calcium indium gallium fluoride CaInGaF₆ (P312); r2SCAN meta-GGA; Vzz at the F nucleus 8.28 ×10²¹ V/m²; asymmetry parameter η of the F EFG tensor 0.26
NH₄La(C₂O₄)₂ (P2₁/c); HSE06 hybrid DFT; computed energy gap 4.87 eV
barium yttrium platinum oxide Ba₈Y₃Pt₄O₁₈ (Pm3̄m); r2SCAN meta-GGA; Fermi-level density of states g(EF) in the presence of SOC 0.56 per eV per atom
KCr2SnO8 (P1); r2SCAN+U; minimum Cr–O interatomic distance 1.59 angstrom; minimum Sn–O interatomic distance 1.99 angstrom; minimum K–O interatomic distance 2.92 angstrom
Ba2AlSbO6 (Fm-3m); r2SCAN meta-GGA; hull distance 14 meV per atom; cohesive energy per atom 5.43 eV atom⁻¹; calculated density 6.81 g/cm3; formation energy with SOC -2.700 eV atom⁻¹
La-Mg-Pt-Ga compound LaMgPt₂Ga (I4̄m2); r2SCAN meta-GGA; mean atoms-in-molecules (AIM) charge on La 1.66 e; mean atoms-in-molecules (AIM) charge on Mg 1.57 e; mean atoms-in-molecules (AIM) charge on Pt -1.73 e; mean atoms-in-molecules (AIM) charge on Ga 0.22 e
Pb2Te2O7 (Cm); r2SCAN meta-GGA; mean atoms-in-molecules (AIM) charge on Pb 1.49 e; mean atoms-in-molecules (AIM) charge on Te 2.79 e; mean atoms-in-molecules (AIM) charge on O -1.22 e
CeBiPuO2 (I4mm); r2SCAN meta-GGA; Ce 5d partial density of states at the Fermi level per eV per Ce atom 0.13; Ce 4f partial density of states at the Fermi level per eV per Ce atom 2.08; Bi 6s partial density of states at the Fermi level per eV per Bi atom 0.010; Bi 6p partial density of states at the Fermi level per eV per Bi atom 0.57; Pu 6d partial density of states at the Fermi level per eV per Pu atom 0.13; Pu 5f partial density of states at the Fermi level per eV per Pu atom 1.41
Fe-Rh compound FeRh₇ (Fm3̄m); r2SCAN meta-GGA; Fe 3d partial density of states at the Fermi level per eV per Fe atom 0.42; Rh 4d partial density of states at the Fermi level per eV per Rh atom 0.89
rubidium platinum hydride Rb₂PtH₆ (Fm3̄m); r2SCAN meta-GGA; Vzz at the Rb nucleus 0.00 ×10²¹ V/m²; Vzz at the Pt nucleus 0.00 ×10²¹ V/m²; Vzz at the H nucleus 1.29 ×10²¹ V/m²; asymmetry parameter η of the H EFG tensor 0.00; H quadrupolar coupling constant CQ (absolute value) 0.089 MHz; highest-frequency H NQR line 0.067 MHz
PdUS4 (P2/m); HSE06 hybrid DFT; computed energy gap 0.00 eV
uranium cobalt germanide U₂Co₃Ge (P6₃/mmc); r2SCAN meta-GGA; density of states at the Fermi energy 0.99 per eV per atom
Gd5Ru19P12 (P-62m); r2SCAN meta-GGA; K0 220 GPa
magnesium bismuth antimonide Mg₆Bi₃Sb (Cmc2₁); r2SCAN+rVV10; Sb 5p orbital occupancy per atom 4.9; Sb 5p-band center vs. VBM (occupied states) -1.80 eV
Na₃Ca₂YbBiSb₂ (Amm2); r2SCAN+rVV10; average atomic basin volume of sodium from Bader analysis 9.7 Å^3; average atomic basin volume of calcium from Bader analysis 17.1 Å^3; average atomic basin volume of ytterbium from Bader analysis 21.7 Å^3; average atomic basin volume of bismuth from Bader analysis 60.9 Å^3; average atomic basin volume of antimony from Bader analysis 56.0 Å^3
Rb₂NaCeAt₆ (Fm3̄m); r2SCAN+rVV10; ΔEf -1.35 eV atom⁻¹